Calculated properties

bare Ru(0001), C atom (bonded to H and 2 C, and to 2 Ru of the surface) of intact adsorbed Mo(C6H6)2, coverage 0.99 per nm²; r2SCAN on r2SCAN+rVV10 geometries (remark: partly dissociated, with a bond stretched by over 18%; at best metastable, as a reacted form is lower); Bader effective charge of carbon in the ground state -0.18 e; final-state partial charge on C from Bader analysis, including the charge of the core hole -1.16 e; Bader electrons gained by the adsorbate upon core-hole creation (overestimates the charge transfer) 0.90
amorphous Al2O3 with 7.2 OH per nm², C atom (in a molecule with no bond to the surface; bonded to 2 H and 2 C; one of 2 alike) of intact adsorbed (benzene)(1,3-cyclohexadiene)ruthenium, coverage 0.90 per nm²; r2SCAN on r2SCAN+rVV10 geometries (remark: one small patch, and a learned potential made the glass; the surface is metastable, as it has a lower form); Bader effective charge of carbon in the ground state 0.07 e; final-state partial charge on C from Bader analysis, including the charge of the core hole -1.06 e; Bader electrons gained by the adsorbate upon core-hole creation (overestimates the charge transfer) 0.06; full span of initial-state C 1s XPS shifts within the set of like atoms (highest − lowest) 0.17 eV
Cl-terminated Si(111) (one Cl per top-layer Si atom), C atom (in C4H10AlO; bonded to 3 H and Al) of reacted AlMe2(OiPr) (split into C4H10AlClO (with Cl from the slab, with no bond to the surface) and CH3 (on Si)), coverage 0.87 × 10¹⁴ cm⁻²; r2SCAN on r2SCAN+rVV10 geometries (remark: other products may be lower); Bader effective charge of carbon in the ground state -0.75 e; final-state partial charge on C from Bader analysis, including the charge of the core hole -1.39 e; Bader electrons gained by the adsorbate upon core-hole creation (overestimates the charge transfer) 0.12
α-cristobalite SiO2(101) slab with single (Q3) silanols at a coverage of 4.9 nm⁻², C atom (bonded to 3 H and C; one of 6 alike) of intact adsorbed Al(iPr)3, coverage 0.61 × 10¹⁴ cm⁻²; r2SCAN on r2SCAN+rVV10 geometries; Bader effective charge of carbon in the ground state 0.01 e; final-state partial charge on C from Bader analysis, including the charge of the core hole -1.09 e; Bader electrons gained by the adsorbate upon core-hole creation (overestimates the charge transfer) 0.05; full span of initial-state C 1s XPS shifts within the set of like atoms (highest − lowest) 0.64 eV
Ge(100)-2×1 surface saturated with H–Ge–Ge–OH dimers, all oriented the same way within a row, C atom (in CHO; bonded to H and O, and to O of the surface) of reacted CO (turned into CHO2 (with OH from the slab, on Ge)), coverage 0.78 × 10¹⁴ cm⁻²; r2SCAN on r2SCAN+rVV10 geometries (remark: other products may be lower; less sure, as electrons probably drifted into a level that the hole pulls down); final-state partial charge on C from Bader analysis, including the charge of the core hole 0.45 e; Bader electrons gained by the adsorbate upon core-hole creation (overestimates the charge transfer) 1.24
hydroxylated monoclinic HfO2(-111), with 2.3 terminal OH, 2.3 bridging OH and 2.3 H2O per nm², C atom (in C5H5Mg; bonded to H, 2 C and Mg; one of 5 alike) of the adsorbed product of the step O-H* + MgCp2 → O-Mg(C5H5)* + CpH, coverage 0.76 per nm²; r2SCAN on r2SCAN+rVV10 geometries (remark: the product may have lower forms); Bader effective charge of carbon in the ground state -0.16 e; final-state partial charge on C from Bader analysis, including the charge of the core hole -1.27 e; Bader electrons gained by the adsorbate upon core-hole creation (overestimates the charge transfer) 0.12; full span of initial-state C 1s XPS shifts within the set of like atoms (highest − lowest) 0.33 eV